Simulation summary

- gas-phase reaction Hf(iPr)(OMe)3 → Hf(OMe)3 + iPr: ωB97M-V//PBE0-D3(BJ) (remark: not checked against measurements) Gibbs energy of reaction at 700 K and 1 bar 143 kJ/mol
- gas-phase reaction Ru(C2H4)(CO)4 → Ru(CO)4 + C2H4: ωB97M-V//PBE0-D3(BJ) (remark: this method missed its lab check) Gibbs energy of reaction at 700 K and 1 bar 4 kJ/mol
- gas-phase reaction BBr3(py) → BBr3 + pyridine, py: pyridine: ωB97M-V//PBE0-D3(BJ) (remark: this method missed its lab check) Gibbs energy of reaction at 700 K and 1 bar -4 kJ/mol
- the gas-phase reaction W(CO)5(NCMe) → W(CO)5 + MeCN, NCMe: acetonitrile: ωB97M-V//PBE0-D3(BJ) (remark: this method missed its lab check) Gibbs energy of reaction at 700 K and 1 bar 32 kJ/mol